Calculated properties

Task: estimate the harmonic transition-state theory on optB88-vdW//rev-vdW-DF2 result for SiH$_{2}$Cl$_{2}$(ads) → SiH$_{2}$Cl(ads) + Cl(ads) on iPr-amd-precovered (1.3 nm⁻²) Co/Si-terminated CoSi(100) (1.56 nm² cell, iPr-amd: N,N'-diisopropylacetamidinate) (remark: the same calculation in rev-vdW-DF2 missed its lab check on clean surfaces' barriers; it may split as it lands; the barrier may be too high, as the path starts above the reactants' lowest state).
Answer: log10 k$_{f}$(200 °C) in s⁻¹ 6.2, log10 k$_{f}$(300 °C) in s⁻¹ 7.4 and log10 k$_{f}$(400 °C) in s⁻¹ 8.3

Task: estimate the hybrid DFT (HSE06) result for a $\mathrm{Ir_{Ti}}$ center in tausonite (SrTiO$_{3}$).
Answer: nearest-neighbour distance d$_{NN}$ of Ir (neighbour: O), charge 0 1.96 Å, Ir displacement from the ideal lattice site, charge state 0 0.00 Å, nearest-neighbour distance d$_{NN}$ of Ir (neighbour: O), charge -1 2.01 Å and Ir displacement from the ideal lattice site, charge state -1 0.00 Å

Q: What does HSE06-D3(BJ)//r2SCAN+rVV10 with a ωB97M-V cluster correction give for the etch step (*N)2(*NH)SiBr + HF(g) + H2O(g) → (*N)2(*NH)SiF + HBr(g) + H2O(g) (HF replacing Br, with H2O as the proton's relay) on β-Si$_{3}$N$_{4}$(0001) with NH$_{2}$ and NH coverages of 6.0 and 6.0 nm⁻² (cell area 1.50 nm²) (remark: r2SCAN+rVV10 missed its lab check on barriers; a higher saddle may lie on the way; a proton is already shared or passed in the adsorbed state; the saddle covers only part of the step)?
A: The activation barrier relative to the adsorbed reactants is 1.79 eV.

Q: What does r2SCAN+rVV10 + harmonic transition-state theory on rescaled r2SCAN geometries and vibrations give for P migration by the interstitial mechanism in ZrSi2 [Cmcm] (at rest P takes a site of Si and pushes that atom out, in the fastest direction, along [100], under 1 bar of P2, as if the solution stayed dilute and no compound formed) (remark: not checked against measurements; one saddle of the network is mostly a move of host atoms, with an assumed prefactor; a lower path may have been missed)?
A: The log10 permeability in atoms/(m·s) at 100 °C is -22.5, the log10 permeability in atoms/(m·s) at 400 °C is -4.7 and the log10 permeability in atoms/(m·s) at 800 °C is 3.6.

Q: What does rev-vdW-DF2//r2SCAN+rVV10 give for the reaction Mg* + 2 Cl* + Htfac(g) → Mg vacancy + MgCl(tfac)(g) + HCl(g) (tfac = trifluoroacetylacetonate) at a top Mg atom (originally bonded to 5 Cl) on (10$\bar{1}$4) surface of MgCl$_{2}$ (1.56 nm² supercell) (remark: r2SCAN+rVV10 missed its lab check on which materials etch)?
A: The overall energy of reaction per atom etched is 2.47 eV.

Task: estimate the DD-r2SCAN + one-dimensional multiphonon theory with HSE06 coupling result for a $\mathrm{Vac_{Ti}}$ center in anatase TiO$_{2}$ (spin magnetic moments of 1 and 0 μB in charge states -1 and -2, respectively, metastable in charge state -2) (remark: one charge is never the lowest (negative U); such values missed their lab check badly, and real capture can be far faster).
Answer: direct non-radiative multiphonon capture cross-section for electrons at 300 K, defect initially in charge state -1 2.4e-16 cm²

Q: What does transition-state theory with Eckart tunneling on ωB97M-V//ωB97X-D3(BJ) give for the homogeneous gas reaction in which Nb(C$_{2}$H$_{5}$)F$_{4}$ and Zn(C$_{2}$H$_{5}$)$_{2}$ swap ligands to yield Nb(C$_{2}$H$_{5}$)$_{2}$F$_{3}$ and Zn(C$_{2}$H$_{5}$)F (remark: not checked against measurements; overstated, as the saddle lies below the reactants)?
A: The log10 of the ratio of reaction rate to collision rate at 100 °C in the high-pressure limit is -7.0, the log10 of the ratio of reaction rate to collision rate at 200 °C in the high-pressure limit is -5.9, the log10 of the ratio of reaction rate to collision rate at 300 °C in the high-pressure limit is -5.8 and the log10 of the ratio of reaction rate to collision rate at 400 °C in the high-pressure limit is -5.8.

Q: What does DFT (r2SCAN) give for Re on In's site in zinc-blende InP [F-43m] (net spin 2 μB at charge +2 and 1 μB at charge +1) (remark: from an extrapolated curve; such barriers missed their lab check, and real ones can be far lower)?
A: The E$_{b}$,n (classical, CC diagram, q = +2 before capture) is 1.68 eV.

Q: What does a mean-field microkinetic model on rev-vdW-DF2 (worse than guessing on published processes) give for thermal ALD of Ni on Ni(111) from Ni(CO)4, then HCOOH (doses: 10 Pa for 2 s then 100 Pa for 10 s, with 5 s purges) (remark: this model missed its lab check; may miss an oxide, with no Hubbard U; the model has no sink for the precursor's carbon, so any that stays limits growth; unlimited, CVD-like growth from an endless supply of gas, with solid C favoured)?
A: The net areal density of Ni atoms added per cycle at 100 °C is 3.4 atoms/nm², the net areal density of Ni atoms added per cycle at 200 °C is 2200 atoms/nm², the net areal density of Ni atoms added per cycle at 300 °C is 120000 atoms/nm² and the net areal density of Ni atoms added per cycle at 400 °C is 160000 atoms/nm².

Task: estimate the r2SCAN-D4/SMD//B3LYP-D4 result for H$_{3}$O⁺-assisted Ge–Si bond oxidation by H$_{2}$O$_{2}$ in aqueous solution for the GeH$_{2}$(SiH$_{3}$)-SiH$_{3}$ cluster model of SiGe (3 extra explicit H2O, preassociated etchant at 1 mol/L, concerted oxidation) (remark: this method missed its lab check).
Answer: free-energy barrier relative to infinitely separated reactants, Ge-O forms, Si-O forms, Ge-Si breaks, O-O breaks, 2 H transfers, 25 °C 97.6 kJ/mol

Task: estimate the r2SCAN+rVV10 with HSE06 band edges + a hydrogenic model with r2SCAN's band mass result for a $\mathrm{Cd_{Sb}}$ center in BiSbTe$_{3}$ [P2/m, No. 10] (chemically ordered alloy, growth conditions giving the lowest formation energy, Δμ(Cd) = -1.03 eV, Δμ(Sb) = -0.33 eV with respect to elemental Cd and Sb) (remark: an unsure finite-size correction; not checked against measurements).
Answer: formation energy E$_{f}$ of the defect with charge 0 for a Fermi level at the top of the valence band 0.43 eV

Q: What does DFT (r2SCAN) give for a $\mathrm{N_{O}}$ center in B-Nb$_{2}$O$_{5}$ (8f position, CN = 2 (Nb), average neighbour distance 1.94 Å)?
A: The number of unpaired electrons (q = +7) is 0.0, the number of unpaired electrons (q = +5) is 0.0, the number of unpaired electrons (q = +3) is 0.0, the number of unpaired electrons (q = +2) is 1, the number of unpaired electrons (q = +1) is 0.0 and the number of unpaired electrons (q = -1) is 0.0.